First-principles data

When a Ti$_{5}$Ru$_{6}$As(001) slab in Immm, orthorhombic (6.4 Å film) is calculated with r2SCAN, the E$_{surf}$ is 2.9 J m⁻². When a SrMgSn(100) slab in Pnma, orthorhombic (16.2 Å film) is calculated with PBEsol, the E$_{surf}$ is 1.0 J m⁻². We ran PBEsol+U on a CaZnTeO$_{5}$(010) slab in C2/c, monoclinic (9.2 Å film) (remark: doubtful: it includes the strain energy of another functional's geometry) and found that its E$_{surf}$ is 1.8 J m⁻². We ran PBEsol on the (010) surface of Sc3Ru2Co in Cmmm (19.9 Å film) and found that its E$_{surf}$ is 2.1 J m⁻². When the (100) surface of MgCd2S3 in Cmc21 (18.4 Å film) is calculated with HSE06, the E$_{surf}$ is 0.4 J m⁻². When Sn (I41/amd) is measured, the mean surface energy is 0.68 J/m² (at the melting point). When a hcp tin(10-10) slab in P6$_{3}$/mmc, hexagonal (11.7 Å film) is calculated with HSE03+SOC (remark: doubtful: it includes the strain energy of another functional's geometry), the E$_{surf}$ is 0.4 J m⁻². When a CaPdCd(010) slab in Pnma, orthorhombic (8.6 Å film) is calculated with r2SCAN, the E$_{surf}$ is 0.9 J m⁻². We ran PBEsol on a CaCoSb$_{2}$(101) slab in P4/nmm, tetragonal (7.8 Å film) and found that its E$_{surf}$ is 0.7 J m⁻². When a NiFe(001) slab in I4$_{1}$/amd, tetragonal (12.4 Å film) is calculated with BEEF-vdW (remark: doubtful: it includes the strain energy of another functional's geometry), the E$_{surf}$ is 2.2 J m⁻². We ran MACE-MPA-0 (machine-learned potential) on a Mn$_{2}$AlO$_{6}$(10-10) slab in P-31m, trigonal (16.3 Å film) and found that its E$_{surf}$ is 1.8 J m⁻². We ran HSE06 on a Fe$_{7}$Co$_{2}$(0001) slab in P-3m1, trigonal (21.8 Å film) (remark: doubtful: it includes the strain energy of another functional's geometry) and found that its E$_{surf}$ is 2.6 J m⁻². When a ZrAuIn(11-20) slab in P6$_{3}$mc, hexagonal (9.1 Å film) is calculated with PET-OMAD-S (machine-learned potential), the E$_{surf}$ is 1.5 J m⁻². We ran PET-OMat-S (machine-learned potential) on a BaIr$_{2}$B$_{2}$(101) slab in I4/mmm, tetragonal (7.4 Å film) and found that its E$_{surf}$ is 1.3 J m⁻². We ran HSE06 on a Sc$_{2}$Zr$_{3}$N$_{4}$(10-10) slab in P-3m1, trigonal (11.1 Å film) (remark: doubtful: it includes the strain energy of another functional's geometry) and found that its E$_{surf}$ is 2.6 J m⁻². When an YCoGe$_{2}$(001) slab in Cmcm, orthorhombic (8.2 Å film) is calculated with r2SCAN (remark: doubtful: it includes the strain energy of another functional's geometry), the E$_{surf}$ is 1.2 J m⁻². We ran HSE06 on the (100) surface of SnPtO4 in Cmmm (9.8 Å film) (remark: doubtful: it includes the strain energy of another functional's geometry) and found that its E$_{surf}$ is 1.9 J m⁻². We ran SevenNet-0 (machine-learned potential) on a BaNi$_{3}$P$_{2}$(100) slab in C2/m, monoclinic (13.2 Å film) and found that its E$_{surf}$ is 0.9 J m⁻². When a Pb$_{3}$Sn$_{2}$S$_{2}$Te$_{3}$(010) slab in Cm, monoclinic (8.7 Å film) is calculated with PBEsol, the E$_{surf}$ is 0.3 J m⁻². We ran r2SCAN+SOC on a Cd$_{2}$OS(110) slab in Cmc2$_{1}$, orthorhombic (3.5 Å film) (remark: doubtful: it includes the strain energy of another functional's geometry) and found that its E$_{surf}$ is 0.4 J m⁻². When a cesium ozonide(100) slab in P2$_{1}$/c, monoclinic (11.6 Å film) is calculated with PBEsol (remark: doubtful: the cells may differ in a second way, such as a distortion that only some of them made, so their differences needn't come from the stated change), the E$_{surf}$ is 0.1 J m⁻². We ran BEEF-vdW on a Mn$_{2}$FeB$_{2}$(101) slab in P4/mbm, tetragonal (5.1 Å film) (remark: doubtful: it includes the strain energy of another functional's geometry) and found that its E$_{surf}$ is 3.1 J m⁻². We ran optB86b-vdW on an Al$_{3}$P$_{2}$Sb(100) slab in Imm2, orthorhombic (12.1 Å film) (remark: doubtful: it includes the strain energy of another functional's geometry) and found that its E$_{surf}$ is 0.9 J m⁻². When an Au$_{3}$Zn(11-20) slab in P-6m2, hexagonal (5.8 Å film) is calculated with HSEsol (remark: doubtful: it includes the strain energy of another functional's geometry), the E$_{surf}$ is 1.1 J m⁻². When a CuPtSb(110) slab in F-43m, cubic (12.9 Å film) is calculated with r2SCAN, the E$_{surf}$ is 0.9 J m⁻².